DFT results

compound; system; functional; remark; result
Nb diffusion along the coincidence interface of Rh(111) with Ti-terminated TiN(111); matched at 16:13 surface cells, rotated by 13.9°, TiN strained by -0.4% and -0.4%; DFT-r2SCAN; "this method missed its lab check; an idealized interface; metastable, as the host can rebuild around the defect"; "Em of the substitutional Nb–Rh vacancy pair along [1̄01] 2.03 eV; Em of the substitutional Nb–Rh vacancy pair along [12̄1] 2.03 eV"
Nb lattice diffusion in face-centred cubic Rh; -; DFT-PBEsol; the same calculation in r2SCAN missed its lab check; migration energy of the Nb–vacancy pair on Rh sites 2.09 eV